Simulation summary

Within optB88-vdW//r²SCAN+rVV10, the reaction O-H* + Hf(NMe2)4 → O-Hf(NMe2)3* + HNMe2 (Hf(NMe2)4 = tetrakis(dimethylamido)hafnium) at a full inhibitor layer of butyltrihydroxysilane (bound by Si(nBu)(OH)3 + H* → SiC4H11O2* + H2O; 2.8 per nm²), less one molecule per cell, on amorphous SiO2 with 4.1 OH per nm² (1.45 nm² cell) (remark: not checked against measurements; from a constrained structure, not a true saddle; one patch of a glass that a learned potential made; the slab has a lower form) is found to have a transition-state energy referenced to the reactants at infinite separation of -1.80 eV.
Within scalar-relativistic CCSD(T), an isolated pair of neutral V and Ag atoms (lowest electronic state found, relative to the separate atoms) (remark: not checked against measurements) is found to have an E<sub>int</sub> at R = 0.7 Å of 561.2 eV, an E<sub>int</sub> at R = 0.8 Å of 327.1 eV, an E<sub>int</sub> at R = 0.9 Å of 199.5 eV, an E<sub>int</sub> at R = 1 Å of 125.5 eV, an E<sub>int</sub> at R = 1.1 Å of 80.30 eV and an E<sub>int</sub> at R = 1.2 Å of 52.01 eV.
AlBrI⁺ → AlBr⁺ + I (gas phase) was studied in ωB97M-V//ωB97X-D3(BJ) (remark: not checked against measurements), where its reaction energy for dissociation at 0 K equals 3.16 eV.
an Li atom inserted into amorphous CaMgSi<sub>2</sub>O<sub>6</sub> (in charge state +1, mean value across supercells) was studied in r2SCAN (remark: not checked against measurements; a learned potential made the glass), where its E<sub>m</sub> for migration 10 Å away from the lowest-energy site equals 1.11 eV.
O in place of one N atom 4.8 Å below the N-terminated ε-TaN(10-11) surface was studied in RPBE on rescaled rev-vdW-DF2 geometries (remark: the same calculation in rev-vdW-DF2 missed its lab check on pure metals), where its substitution energy (O taken from gaseous H2O minus H2, N returned to gaseous NH3 minus 3/2 H2) equals 0.57 eV.
Within LDA, polar orthorhombic (Pca21) HfO2 with Ni on 3.12% of the cation sites and compensating vacancies on 1.56% of the O sites (stress-free, one quasi-random Hf31NiO63 cell, uniform polarization reversal with the polar and spacer layers swapping roles) (remark: not checked against measurements; another path to the same state is lower) is found to have a ΔE<sub>sw</sub> (switching barrier) of 139.3 meV per formula unit.
the gas-phase protolysis MoF5 + HI → MoF4I + HF was studied in PBE0-D3(BJ)//ωB97X-D3(BJ) (remark: the same calculation in ωB97M-V missed its lab check on transition metals' reaction enthalpies), where its enthalpy change from reactants to products at 298 K equals -14.3 kJ mol⁻¹.
Within r2SCAN, an O atom (bonded to 1 In and 2 Ga; 3.28 Å from the defect) at an O vacancy holding two H (charge +2; as one H on metal and a hydroxyl; the missing O was bonded to 2 In and 1 Ga; nearest metals Ga at 1.9 Å, In at 2.0 Å, In at 2.3 Å, Ga at 3.3 Å and Zn at 3.6 Å) in amorphous InGaZnO4 (cooled at 3 K/ps) (remark: such values missed their lab check; a learned potential made the glass) is found to have a ¹⁷O quadrupole coupling constant (C_Q) of 6.04 MHz and a quadrupolar asymmetry parameter η<sub>Q</sub> of 0.15.
Within RPBE, a single Mo adatom on Rh(111) (unreacted with the surface) (remark: the same calculation in r2SCAN+rVV10 missed its lab check) is found to have an E<sub>b</sub> = E<sub>slab</sub> + E<sub>atom</sub> − E<sub>slab</sub>+atom of 4.33 eV.
The reaction N-H* + N-SiH(NMe2)2* → (N)2SiH(NMe2)* + HNMe2 (later ligand exchange; following N-H* + SiH(NMe2)3 → N-SiH(NMe2)2* + HNMe2; the grafted Si is bonded to one NH of the surface) on β-Si3N4(0001) with 6.0 NH2 and 6.0 NH per nm² (1.50 nm² cell) was studied in ωB97M-V//r²SCAN+rVV10 with a CCSD(T) cluster correction (remark: not checked against measurements; may be largely strain), where its ΔE<sub>rxn</sub> (separated products) equals 1.40 eV, its pre-desorption reaction energy (to adsorbed products) equals 1.11 eV and its energy cost of desorbing the gaseous product from the surface equals 0.29 eV.
Within B2GP-PLYP-D3(BJ)//ωB97X-D3(BJ), ZrH<sub>2</sub>Cl<sub>2</sub> → ZrHCl<sub>2</sub> + H (gas phase) (remark: not checked against measurements) is found to have a D_0 of 2.92 eV.
Within ωB97M-V/SMD//B3LYP-D4 with no outer waters, the aqueous [Fe(C<sub>6</sub>H<sub>5</sub>N<sub>3</sub>)(H<sub>2</sub>O)<sub>5</sub>]²⁺ ion (octahedral, quintet, ligand bound by 1 ring N, protonated at ring N; ligand, in any protonation state: benzotriazole) is found to have a Fe-N(ring) bond order (Wiberg) of 0.20, a smallest Wiberg bond order among the Fe–OH2 bonds of 0.15 and a maximum iron–water bond order (Wiberg) of 0.16.